First-principles data

1. Ca3C6P2 (P-3m1): DFT-r2SCAN net magnetic moment μ 0.00 μ_B/atom
2. Ba₂MnTe₆ (#38), wavelength: 633, thickness: 10: r²SCAN+rVV10 lowest plasma energy ħω_p over all polarisations 0.04 eV, second-largest principal plasma energy ħω_p as a fraction of the largest 0.99, reflectivity at 633 nm 64 %, −ε′/ε″ (633 nm) 1.43, CIE L* 76, a* (redness/greenness) 8